DFT results

orthorhombic Ti₅WRu₆ (001) surface in Immm, 19.4 Å film by PBEsol -> surface energy 2.6 J/m²
orthorhombic K₂AuCoO₄ (010) surface in Amm2, 6.6 Å film by SevenNet-0+D3(BJ) (machine-learned potential) -> surface energy 0.4 J/m²
rhombohedral SrIn₂SnO₆ (112̄0) surface in R3̄, 8.3 Å film by HISS+SOC -> electron affinity 3.9 eV
orthorhombic Cu₄InGaAl₂S₈ in Amm2 by PBEsol -> hole mass (harmonic mean over directions) 0.412 m_e, median energy of the optical transitions 5.126 eV, energy of mixing from Cu2InAlS4 and Cu2GaAlS4 in the I-42m structure 4.650 meV/atom
Ba2HfZrO6 in Fm-3m, Sr substituting for Ba, 1 in 8 by LDA -> computed widest gap near the Fermi level 3.273 eV, computed gap between filled and empty levels 3.273 eV
orthorhombic K₂AuAgO₄ (010) surface in Amm2, 10.7 Å film by HSE06 -> computed band gap 1.8 eV
tetragonal Cu₃Zn in I4/mmm, point defect Cd_{Zn}, 1 in 9 by PBEsol -> substitution energy 0.6 eV
tetragonal In₂GaAs₂Sb (100) surface in I4̄m2, 8.6 Å film by vdW-DF2 -> ionization potential 4.8 eV
tetragonal IrNi₂ in I4/mmm, point defect Pt_{Ir}, 20% Pt by PBEsol -> density of states within about 0.4 eV of the Fermi level 1.728 states/eV per atom, spin polarisation near the Fermi level -5.96 %
MgRh2Ni in I-4m2 by r2SCAN+rVV10 (remark: doubtful: the average over energy may be far from the value at the Fermi level itself, and can even change the other way) -> density of states within about 0.4 eV of the Fermi level 0.975 states/eV per atom
monoclinic Zn₄P₂SbAs₅ in Cm by r2SCAN -> mean distance from Sb to its 4 nearest neighbours 2.599 Å, mean distance from As to its 4 nearest neighbours 2.418 Å
Cu3PSe4 in Pmn21, Mo substituting for P, 1 in 4 by LDA -> computed gap between filled and empty levels 0.000 eV
orthorhombic CaScNi₂Al₄ in Amm2, point defect Cd_{Ca}, 1 in 4 by LDA -> density of states within about 0.4 eV of the Fermi level 0.484 states/eV per atom
hexagonal NaBeP (112̄0) surface in P6₃/mmc, 7.3 Å film by PBEsol -> ionization potential 4.7 eV
tetragonal Ti₃Cu (110) surface in P4/mmm, 4.0 Å film by r2SCAN -> density of states within about 0.2 eV of the Fermi level 1.228 states/eV per atom
BaAg2SiSTe3 in Cm, Sb substituting for Si, 1 in 4 by r2SCAN -> substitution energy 1.5 eV